Computed values

VMnRuAl (space group F-43m) was studied in r²SCAN, where its unscreened Drude plasma energy equals 3.32 eV, its lowest plasmon excitation energy equals 20.14 eV, its solar absorptance at zero transmittance equals 43 %, its visible transmittance T_vis at a film thickness of 10 nm equals 16 % and its average imaginary part of the interband relative permittivity (800–2500 nm) equals 31.
Within r²SCAN, cubic Ag₃Sn (space group Pm3̄m, No. 221) is found to have an unscreened Drude plasma energy of 8.09 eV, a plasmonic figure of merit −ε′/ε″ at 633 nm of 1.9, a solar absorptance at zero transmittance of 21 %, a visible transmittance T_vis at a film thickness of 10 nm of 39 % and an average imaginary part of the interband relative permittivity (800–2500 nm) of 24.
monoclinic NiGeP₃ (space group Cc, No. 9) was studied in r²SCAN, where its unscreened Drude plasma energy equals 3.72 eV, its minimum unscreened plasma energy over polarizations equals 2.91 eV, its lowest plasmon excitation energy equals 19.64 eV, its solar absorptance at zero transmittance equals 51 %, its visible transmittance T_vis at a film thickness of 10 nm equals 28 % and its hyperbolic spectral bandwidth Δ(ħω) equals 0.00 eV.
Within r²SCAN, tetragonal ScZrRuAg (space group P4mm, No. 99) is found to have an unscreened Drude plasma energy of 4.46 eV, a minimum unscreened plasma energy over polarizations of 4.37 eV, a lowest plasmon excitation energy of 12.10 eV, a solar absorptance at zero transmittance of 46 %, a visible transmittance T_vis at a film thickness of 10 nm of 28 % and a hyperbolic spectral bandwidth Δ(ħω) of 0.00 eV.
BaLa2Ag2In2 (space group R-3m) was studied in r²SCAN, where its unscreened Drude plasma energy equals 2.23 eV, its minimum unscreened plasma energy over polarizations equals 2.05 eV, its lowest plasmon excitation energy equals 10.48 eV, its plasmonic figure of merit −ε′/ε″ at 633 nm equals 0.12, its solar absorptance at zero transmittance equals 47 % and its visible transmittance T_vis at a film thickness of 10 nm equals 27 %.
Within r²SCAN, orthorhombic ScNbAs (space group Pnma, No. 62) is found to have an unscreened Drude plasma energy of 2.87 eV, a minimum unscreened plasma energy over polarizations of 2.25 eV, a lowest plasmon excitation energy of 18.64 eV, a solar absorptance at zero transmittance of 49 %, a visible transmittance T_vis at a film thickness of 10 nm of 24 % and a hyperbolic spectral bandwidth Δ(ħω) of 0.00 eV.
orthorhombic Pd₂PtGa (space group Fmmm, No. 69) was studied in r²SCAN, where its unscreened Drude plasma energy equals 4.17 eV, its minimum unscreened plasma energy over polarizations equals 4.11 eV, its solar absorptance at zero transmittance equals 39 %, its visible transmittance T_vis at a film thickness of 10 nm equals 17 %, its hyperbolic spectral bandwidth Δ(ħω) equals 0.00 eV and its average imaginary part of the interband relative permittivity (800–2500 nm) equals 36.
Ca2CuGa3 (space group Cm) was studied in r²SCAN, where its unscreened Drude plasma energy equals 4.08 eV, its minimum unscreened plasma energy over polarizations equals 3.29 eV, its lowest plasmon excitation energy equals 12.98 eV, its solar absorptance at zero transmittance equals 43 %, its visible transmittance T_vis at a film thickness of 10 nm equals 19 % and its hyperbolic spectral bandwidth Δ(ħω) equals 0.00 eV.
Within r²SCAN, WCr2B4 (space group Immm) is found to have an unscreened Drude plasma energy of 2.75 eV, a plasmonic figure of merit −ε′/ε″ at 633 nm of 0.15, a solar absorptance at zero transmittance of 39 %, a visible transmittance T_vis at a film thickness of 10 nm of 22 % and an average imaginary part of the interband relative permittivity (800–2500 nm) of 56.
Within r²SCAN, Ca2Pt3ZnSi4 (space group P-4m2) is found to have an unscreened Drude plasma energy of 5.28 eV, a minimum unscreened plasma energy over polarizations of 3.99 eV, a lowest plasmon excitation energy of 17.03 eV, a plasmonic figure of merit −ε′/ε″ at 633 nm of 0.72, a solar absorptance at zero transmittance of 36 % and a visible transmittance T_vis at a film thickness of 10 nm of 40 %.
Within r²SCAN, orthorhombic VAlB₄ (space group Immm, No. 71) is found to have an unscreened Drude plasma energy of 3.49 eV, a solar absorptance at zero transmittance of 51 %, a visible transmittance T_vis at a film thickness of 10 nm of 36 % and an average imaginary part of the interband relative permittivity (800–2500 nm) of 26.
Within r²SCAN, ScNb2Ru3 (space group P4/mmm) is found to have an unscreened Drude plasma energy of 4.01 eV, a minimum unscreened plasma energy over polarizations of 2.56 eV, a lowest plasmon excitation energy of 11.16 eV, a solar absorptance at zero transmittance of 42 %, a visible transmittance T_vis at a film thickness of 10 nm of 15 % and a hyperbolic spectral bandwidth Δ(ħω) of 0.00 eV.
Within r²SCAN, monoclinic Zr₂ZnGe (space group P2₁/m, No. 11) is found to have an unscreened Drude plasma energy of 3.79 eV, a minimum unscreened plasma energy over polarizations of 2.42 eV, a lowest plasmon excitation energy of 16.28 eV, a solar absorptance at zero transmittance of 51 %, a visible transmittance T_vis at a film thickness of 10 nm of 31 % and a hyperbolic spectral bandwidth Δ(ħω) of 0.00 eV.
tetragonal Mg₅Ag₄Sn (space group P4/mmm, No. 123) was studied in r²SCAN, where its unscreened Drude plasma energy equals 7.33 eV, its minimum unscreened plasma energy over polarizations equals 6.21 eV, its lowest plasmon excitation energy equals 9.36 eV, its plasmonic figure of merit −ε′/ε″ at 633 nm equals 1.5, its solar absorptance at zero transmittance equals 16 % and its visible transmittance T_vis at a film thickness of 10 nm equals 24 %.
Within r²SCAN, hexagonal CaZnSn (space group P6₃mc, No. 186) is found to have an unscreened Drude plasma energy of 1.67 eV, a minimum unscreened plasma energy over polarizations of 1.32 eV, a lowest plasmon excitation energy of 12.98 eV, a solar absorptance at zero transmittance of 46 %, a visible transmittance T_vis at a film thickness of 10 nm of 8 % and a hyperbolic spectral bandwidth Δ(ħω) of 0.00 eV.
Within r²SCAN, hexagonal TmCuSn (space group P6₃/mmc, No. 194) is found to have an unscreened Drude plasma energy of 3.47 eV, a minimum unscreened plasma energy over polarizations of 2.43 eV, a lowest plasmon excitation energy of 14.19 eV, a plasmonic figure of merit −ε′/ε″ at 633 nm of 0.33, a solar absorptance at zero transmittance of 46 % and a visible transmittance T_vis at a film thickness of 10 nm of 36 %.
orthorhombic Hf₅Ru₆Ga (space group Immm, No. 71) was studied in r²SCAN, where its unscreened Drude plasma energy equals 3.73 eV, its minimum unscreened plasma energy over polarizations equals 3.53 eV, its lowest plasmon excitation energy equals 15.39 eV, its solar absorptance at zero transmittance equals 49 %, its visible transmittance T_vis at a film thickness of 10 nm equals 22 % and its hyperbolic spectral bandwidth Δ(ħω) equals 0.00 eV.
Within r²SCAN, tetragonal CaRhAl₅ (space group P4/mmm, No. 123) is found to have an unscreened Drude plasma energy of 4.83 eV, a minimum unscreened plasma energy over polarizations of 4.17 eV, a lowest plasmon excitation energy of 15.53 eV, a plasmonic figure of merit −ε′/ε″ at 633 nm of 0.16, a solar absorptance at zero transmittance of 39 % and a visible transmittance T_vis at a film thickness of 10 nm of 20 %.
PdPt2Be3 (space group P-3m1) was studied in r²SCAN, where its unscreened Drude plasma energy equals 6.71 eV, its minimum unscreened plasma energy over polarizations equals 6.62 eV, its lowest plasmon excitation energy equals 22.83 eV, its plasmonic figure of merit −ε′/ε″ at 633 nm equals 0.38, its solar absorptance at zero transmittance equals 35 % and its visible transmittance T_vis at a film thickness of 10 nm equals 34 %.
Within r²SCAN, Mo2Ga4Al3 (space group C2/m) is found to have an unscreened Drude plasma energy of 3.23 eV, a minimum unscreened plasma energy over polarizations of 2.70 eV, a lowest plasmon excitation energy of 17.47 eV, a solar absorptance at zero transmittance of 51 %, a visible transmittance T_vis at a film thickness of 10 nm of 20 % and a hyperbolic spectral bandwidth Δ(ħω) of 0.00 eV.
Within r²SCAN+rVV10, trigonal LaY₂Se₃ (space group P3̄m1, No. 164) is found to have an unscreened Drude plasma energy of 5.53 eV, a minimum unscreened plasma energy over polarizations of 5.43 eV, a lowest plasmon excitation energy of 2.66 eV, a spectral width of the transmission window above the plasmon of 0.00 eV, a plasmonic figure of merit −ε′/ε″ at 633 nm of 1.4 and a solar absorptance at zero transmittance of 34 %.
Within r²SCAN, monoclinic Pt₃CuSi₅ (space group C2/c, No. 15) is found to have an unscreened Drude plasma energy of 4.68 eV, a minimum unscreened plasma energy over polarizations of 4.43 eV, a lowest plasmon excitation energy of 20.18 eV, a plasmonic figure of merit −ε′/ε″ at 633 nm of 0.32, a solar absorptance at zero transmittance of 39 % and a visible transmittance T_vis at a film thickness of 10 nm of 42 %.
Within r²SCAN+rVV10, cubic CaLa₆Te₈ (space group Fm3̄m, No. 225) is found to have an unscreened Drude plasma energy of 3.54 eV, a lowest plasmon excitation energy of 10.51 eV, a solar absorptance at zero transmittance of 68 %, a visible transmittance T_vis at a film thickness of 10 nm of 81 % and an average imaginary part of the interband relative permittivity (800–2500 nm) of 2.0.
Within r²SCAN, tetragonal Y₂RhAl₄Ge₂ (space group I4/mmm, No. 139) is found to have an unscreened Drude plasma energy of 3.23 eV, a minimum unscreened plasma energy over polarizations of 2.03 eV, a lowest plasmon excitation energy of 15.93 eV, a solar absorptance at zero transmittance of 51 %, a visible transmittance T_vis at a film thickness of 10 nm of 29 % and a hyperbolic spectral bandwidth Δ(ħω) of 0.12 eV.